Simulation summary

CsRbZn2Sb2 (space group P-3m1)
functional: PET-OMat-S (machine-learned potential)
frequency of the lowest Γ-point optical mode (negative values denote imaginary frequencies): 33.21 cm-1
average κ_L at 300 K: 1.699 W/(m·K)
lattice thermal conductivity perpendicular to the c axis at 300 K: 2.245 W/(m·K)
lattice contribution to the c-axis thermal conductivity at 300 K: 0.606 W/(m·K)
Tr(κ_L)/3 at 300 K with zero isotopic mass variance: 1.727 W/(m·K)

rhombohedral Ga7P2Sb5 (space group R3m, #160)
functional: DFT-PBEsol
remark: metallic, and in good metals electrons carry most of the heat; the lattice part leaves out scattering by electrons, so may be too high
frequency of the lowest Γ-point optical mode (negative values denote imaginary frequencies): 28.51 cm-1
average κ_L at 300 K: 13.99 W/(m·K)
lattice thermal conductivity perpendicular to the c axis at 300 K: 15.23 W/(m·K)
lattice contribution to the c-axis thermal conductivity at 300 K: 11.51 W/(m·K)
Tr(κ_L)/3 at 300 K with zero isotopic mass variance: 14.24 W/(m·K)

InAl5PAs5 (space group Pmm2), at 4 GPa
functional: DFT-r2SCAN
frequency of the lowest Γ-point optical mode (negative values denote imaginary frequencies): 53.77 cm-1
average κ_L at 300 K: 32.05 W/(m·K)
Tr(κ_L)/3 at 300 K with zero isotopic mass variance: 32.08 W/(m·K)

cubic AgLaMgNa (space group F-43m, #216)
functional: PET-MAD-S 1.6 (machine-learned potential)
frequency of the lowest Γ-point optical mode (negative values denote imaginary frequencies): 70.84 cm-1

rhombohedral CrF6 (space group R-3, #148), at 4 GPa
functional: rVV10
frequency of the lowest Γ-point optical mode (negative values denote imaginary frequencies): 131.0 cm-1

rhombohedral CaGeTe2 (space group R-3m, #166)
functional: PET-OMat-S (machine-learned potential)
frequency of the lowest Γ-point optical mode (negative values denote imaginary frequencies): 59.20 cm-1

LaLiSTe (space group R-3m), +1.5% biaxial strain in the (10-10) plane
functional: HSE12s
frequency of the lowest Γ-point optical mode (negative values denote imaginary frequencies): 53.14 cm-1

tetragonal Co2GaV (space group P4/mmm, #123)
functional: SevenNet-l3i5 (machine-learned potential)
frequency of the lowest Γ-point optical mode (negative values denote imaginary frequencies): -54.22 cm-1

monoclinic C3SSe2Y6 (space group C2/m, #12), (001) biaxial strain, ε = +1%
functional: DFT-r2SCAN
frequency of the lowest Γ-point optical mode (negative values denote imaginary frequencies): 117.5 cm-1

tetragonal Ni5Pt (space group P4/mmm, #123)
functional: DFT-r2SCAN
frequency of the lowest Γ-point optical mode (negative values denote imaginary frequencies): 87.09 cm-1

trigonal Be2LiNaP2 (space group P-3m1, #164)
functional: DFT-PBEsol
frequency of the lowest Γ-point optical mode (negative values denote imaginary frequencies): 115.4 cm-1
average κ_L at 300 K: 7.591 W/(m·K)
lattice thermal conductivity perpendicular to the c axis at 300 K: 10.46 W/(m·K)
lattice contribution to the c-axis thermal conductivity at 300 K: 1.852 W/(m·K)
Tr(κ_L)/3 at 300 K with zero isotopic mass variance: 7.648 W/(m·K)

Ca2NI (space group P63/mmc), +1% biaxial strain in the (10-10) plane
functional: r²SCAN+D3(BJ)-ATM
frequency of the lowest Γ-point optical mode (negative values denote imaginary frequencies): 51.82 cm-1
direction-averaged optical dielectric constant: 5.161
directionally averaged long-wavelength refractive index: 2.272

trigonal C4HfMoSi2 (space group P3m1, #156)
functional: HSE03
frequency of the lowest Γ-point optical mode (negative values denote imaginary frequencies): 40.25 cm-1

rhombohedral Bi2Se3, -4.5% axial strain in the [0001] direction
functional: DFT (LDA)
frequency of the lowest Γ-point optical mode (negative values denote imaginary frequencies): 47.42 cm-1

tetragonal GeLa3Zn2 (space group P4/mmm, #123)
functional: DFT-PBEsol
frequency of the lowest Γ-point optical mode (negative values denote imaginary frequencies): 44.95 cm-1

Co2NbSi2 (space group I4/mmm), +2.4% biaxial strain in the (100) plane, other dimensions held
functional: SevenNet-l3i5 (machine-learned potential)
frequency of the lowest Γ-point optical mode (negative values denote imaginary frequencies): 133.2 cm-1

monoclinic FLiO3Te (space group C2/m, #12)
functional: SevenNet-l3i5+D3(BJ) (machine-learned potential)
remark: doubtful: it relaxed to a cell whose proportions differ from the given one's by over 8%
frequency of the lowest Γ-point optical mode (negative values denote imaginary frequencies): 54.44 cm-1

tetragonal CuLa2LiO2Te2 (space group P-4m2, #115)
functional: DFT-r2SCAN
frequency of the lowest Γ-point optical mode (negative values denote imaginary frequencies): 61.82 cm-1
direction-averaged optical dielectric constant: 6.902
directionally averaged long-wavelength refractive index: 2.627

tetragonal BCo2LaSn2 (space group P4/mmm, #123)
functional: DFT-PBEsol
remark: doubtful: it relaxed to a cell whose proportions differ from the given one's by over 8%
frequency of the lowest Γ-point optical mode (negative values denote imaginary frequencies): 62.45 cm-1

Ca3WO6 (space group P21/c), +1.5% shear strain between [100] and [010]
functional: DFT-r2SCAN
frequency of the lowest Γ-point optical mode (negative values denote imaginary frequencies): 75.05 cm-1
direction-averaged optical dielectric constant: 4.045
directionally averaged long-wavelength refractive index: 2.011

PdZn2 (space group P-3m1)
functional: DFT-HSE06
frequency of the lowest Γ-point optical mode (negative values denote imaginary frequencies): 93.73 cm-1

rhombohedral Ag2Cl6PbSr (space group R-3, #148), at 4.5 GPa
functional: DFT-r2SCAN
frequency of the lowest Γ-point optical mode (negative values denote imaginary frequencies): 32.96 cm-1
direction-averaged optical dielectric constant: 3.810
directionally averaged long-wavelength refractive index: 1.952
double refraction (n_e − n_o): 0.071

tetragonal O2Si (space group I4_1/amd, #141)
functional: rigid-ion Morse (force field)
remark: doubtful: it relaxed to a cell whose proportions differ from the given one's by over 8%
frequency of the lowest Γ-point optical mode (negative values denote imaginary frequencies): 155.7 cm-1

orthorhombic B4Ca2Co4NO (space group Cmmm, #65), +1.2% axial strain in the [100] direction
functional: DFT-r2SCAN
frequency of the lowest Γ-point optical mode (negative values denote imaginary frequencies): 171.6 cm-1

Ba2TiMnO6 (space group Fm-3m)
functional: DFT-HSE06
remark: not the ground state
frequency of the lowest Γ-point optical mode (negative values denote imaginary frequencies): -186.4 cm-1

tetragonal CdMgO4Zn2 (space group I-4m2, #119)
functional: DFT (LDA)
frequency of the lowest Γ-point optical mode (negative values denote imaginary frequencies): 122.5 cm-1

Cs2PtF4Cl2 (space group I4/mmm), +2% uniaxial strain along [001], other dimensions held
functional: DFT-PBEsol
frequency of the lowest Γ-point optical mode (negative values denote imaginary frequencies): 13.51 cm-1
direction-averaged optical dielectric constant: 2.733
directionally averaged long-wavelength refractive index: 1.653
double refraction (n_e − n_o): 0.123

hexagonal Na3P (space group P6_3/mmc, #194)
functional: PET-OMAD-S (machine-learned potential)
frequency of the lowest Γ-point optical mode (negative values denote imaginary frequencies): 85.31 cm-1

tetragonal AsF5ORb2 (space group I4mm, #107)
functional: DFT-PBEsol
frequency of the lowest Γ-point optical mode (negative values denote imaginary frequencies): 43.47 cm-1
direction-averaged optical dielectric constant: 2.128
directionally averaged long-wavelength refractive index: 1.459
double refraction (n_e − n_o): 0.014

orthorhombic Ge2Sc (space group Cmcm, #63), +3.6% [001] uniaxial strain, lateral dimensions fixed
functional: DFT (LDA)
frequency of the lowest Γ-point optical mode (negative values denote imaginary frequencies): 82.52 cm-1

Nb4Mn (space group I4/m), +3% biaxial strain in the (001) plane, other dimensions held
functional: DFT-PBEsol
frequency of the lowest Γ-point optical mode (negative values denote imaginary frequencies): 144.3 cm-1

cubic BiCsKRb (space group F-43m, #216)
functional: DFT-r2SCAN
frequency of the lowest Γ-point optical mode (negative values denote imaginary frequencies): 41.95 cm-1
average κ_L at 300 K: 0.310 W/(m·K)
Tr(κ_L)/3 at 300 K with zero isotopic mass variance: 0.310 W/(m·K)